| Compound | Symmetry | System | Functional | Remark | ⁴⁷Ti anisotropic hyperfine coupling b (A∥ = a + 2b) [MHz] |
|---|---|---|---|---|---|
| AlN | - | magnesium incorporated on the aluminum sublattice next to titanium incorporated on the aluminum sublattice (MgAl–TiAl), charge -1, spin 1/2, about Cs symmetry, nucleus: Ti with 4 N at 1.90 to 2.09 Å, part of the defect and with the most spin | DD-PBE0 on HSE06 geometries | transition-metal guests' couplings missed their lab check; the orbital term is left out, and may be large | 15.9 |
| rutile (TiO2) | - | technetium incorporated on the titanium sublattice (TcTi), charge -1, spin 1, about D2h symmetry, nucleus: Ti with 6 O at 1.92 to 1.98 Å, 3.6 Å from the atom with the most spin, mean of 4 alike | hybrid DFT (HSE06) | hardly checked against measurements for such a metal; the orbital term is left out, and may be large | 0.09 |
| HfO2 | Pca21 | Ti on Hf's site next to Zr on Hf's site, charge -2, spin 1, about C1 symmetry, nucleus: Ti with 7 O at 2.15 to 2.40 Å, part of the defect and with the most spin | r2SCAN on HSE06 geometries | transition-metal guests' couplings missed their lab check; the electron may be partly the host's own; the orbital term is left out, and may be large; in a test radical the isotropic part was over 25% off the all-electron value | -1.66 |
| MgO | Fm-3m | Sc on Mg's site next to Ti on Mg's site, charge 0, spin 3/2, about C2v symmetry, nucleus: Ti with 6 O at 2.17 to 2.23 Å, part of the defect and with the most spin | hybrid DFT (HSE06) | transition-metal guests' couplings missed their lab check; the orbital term is left out, and may be large | -1.75 |